Simulation summary

At the HSE level, a (100)-oriented surface of intermetallic Rh5Pt2 [I4/mmm, tetragonal] (4.0 Å thin film) shows an electron work function of 4.4 eV.
According to HSE, As substituting for Te (As(Te)) (next to 3 Hf) in a sheet of Hf2Se2Te4Ti (site fraction 1/12) (remark: doubtful) has an electron work function of 5.4 eV.
According to GGA-PBEsol, a (001)-oriented surface of intermetallic TaPt2 [I4/mmm, tetragonal] (4.2 Å thin film) has an electron work function of 5.5 eV.
At the r²SCAN level, a (10-10)-oriented surface of yttrium palladium aluminum silicide Y3PdAl3Si2 [P-62m, hexagonal] (17.8 Å thin film) shows an electron work function of 2.9 eV.